First-principles data

At the LDA level, a neutral N vacancy defect (Vac_N) in TiHf2CN2 in No. 164 (pure-element reservoirs, 24-atom supercell) (remark: doubtful: it includes the strain energy of another functional's geometry) shows an E_f of 4.13 eV.

According to PBE, a neutral Hg-on-Cd antisite in CdHgSeTe in P3m1 (36-atom cell, from the pure elements) (remark: doubtful: it includes the strain energy of another functional's geometry) has an E_f of 0.70 eV.